[DFT-r2SCAN] Zr6FeSe2 (Pnnm): calculated band gap = 0.0 eV